DFT results

[GFN1-xTB (tight binding)] Si4GeSn3 in P2, monoclinic, uniaxial strain ∥ [001]: +2.4%, transverse dimensions constant (remark: without LO-TO splitting): top optical phonon = 435 cm⁻¹
[HSE06] HfNiSi in P4/nmm (remark: without LO-TO splitting): top optical phonon = 382 cm⁻¹
[PBEsol] GaK4Br5 in I4, tetragonal (remark: without LO-TO splitting): top optical phonon = 127 cm⁻¹
[r2SCAN] SnRe3Ge2 in P6/mmm, hexagonal (remark: without LO-TO splitting): top optical phonon = 258 cm⁻¹
[CAM-B3LYP+SOC] Ti2In2O7 in C2/m, monoclinic, (001) biaxial strain, ε = -1% (remark: without LO-TO splitting): top optical phonon = 915 cm⁻¹
[PET-OMAD-S (machine-learned potential)] NbHf5C6 in P-3m1 (remark: without LO-TO splitting): top optical phonon = 685 cm⁻¹
[PBEsol] In3Sc5N8 in Immm, orthorhombic (remark: without LO-TO splitting): top optical phonon = 598 cm⁻¹
[CHGNet 0.3.0 (machine-learned potential)] Cd5STe4 in R3m, +1.6% uniaxial strain along [1-100] (remark: without LO-TO splitting): top optical phonon = 194 cm⁻¹
[SevenNet-l3i5 (machine-learned potential)] Mg2CdN2 in C2/m (remark: without LO-TO splitting): top optical phonon = 589 cm⁻¹
[r2SCAN] LaCo2Ge2 in I4/mmm (remark: without LO-TO splitting): top optical phonon = 283 cm⁻¹
[r2SCAN] Na4GaI5 in I4/m (remark: without LO-TO splitting): top optical phonon = 138 cm⁻¹
[HSE06] CuPd2Zn in Fm-3m, cubic, keeping the MgPd2Cu lattice (remark: without LO-TO splitting): top optical phonon = 184 cm⁻¹
[PBEsol] Zn2HgCdS4 in Cm, monoclinic, at a pressure of 2 GPa (remark: without LO-TO splitting): top optical phonon = 330 cm⁻¹
[LDA] SnSe2 in I4/mmm (remark: without LO-TO splitting): top optical phonon = 160 cm⁻¹
[HSE06] NbTa4 in R-3m, rhombohedral (remark: without LO-TO splitting): top optical phonon = 173 cm⁻¹
[MACE-MPA-0 (machine-learned potential)] GaAu2Mn in Fm-3m, cubic, +2.4% strain applied along the [110] axis (remark: without LO-TO splitting): top optical phonon = 156 cm⁻¹